Calculated properties

Compound & Symmetry & Functional & Lowest optical phonon frequency at Γ (imaginary shown as negative) [cm^-1] \\
\hline
As2O2Te & I4/mmm & r2SCAN & -260.0 \\
Ta₃Pt₂Ni & P2₁/m, no. 11 & PBEsol & 48.61 \\
CdZn₄O₅ & Immm, no. 71 & MACE-MPA-0 (machine-learned potential) & -131.6 \\
Ta₄NbV₃Fe₄ & P2/m, no. 10 & PET-OMat-S (machine-learned potential) & 78.83 \\
FePd₃Cu & Cmcm, no. 63 & MACE-MPA-0 (machine-learned potential) & 92.15 \\
BaPtP₆ & C2/m, no. 12 & PBEsol & 50.17 \\
Sr₂CoVO₆ & Fm-3m, no. 225 & vdW-DF3-opt2 & 78.87 \\
Nb₂AlMo & Fm-3m, no. 225 & r2SCAN & 121.6 \\
Y3Cu4Al2 & C2/m & HSE06 & 77.97 \\
CaSeF & C2/m & AM05 & 33.99 \\
Cs₂CdClI₃ & Immm, no. 71 & PET-OMat-S (machine-learned potential) & 22.02 \\
InGa₅BP₇ & R3m, no. 160 & PET-OMAD-S (machine-learned potential) & 40.18 \\